crystal  symmetry  system  method  remark  result
BaLaPd2P2  P-3m1, trigonal  -  MACE-MPA-0 (machine-learned potential)  without LO-TO splitting  highest Γ-point phonon frequency 230 cm⁻¹
Ba2NiF6(10-10)  P-3m1, trigonal  9.9 Å slab  PBEsol+DMFT  -  largest long-lived d-shell local moment in the paramagnetic state 1.933 μ_B; maximum instantaneous local moment of a d shell 1.950 μ_B
Ca3Zn2Ga(110)  P4/mmm, tetragonal  10.2 Å slab  r2SCAN  -  electron work function 3.00 eV
Ti5Nb3C2N6  Pm  Sb substituting for Nb (next to 1 C and 5 N), 1 in 6  r²SCAN+SOC  -  density of states within about 0.4 eV of the Fermi energy 0.389 states/eV per atom